[PBE0-D3(BJ)//ωB97X-D3(BJ)] electron-induced fragmentation of gas-phase ScH into H⁺, a neutral scandium atom and 2 outgoing electrons (remark: not checked against measurements; a ground state's spin is unsure): thermochemical reaction threshold ΔE(0 K) = 15.94 eV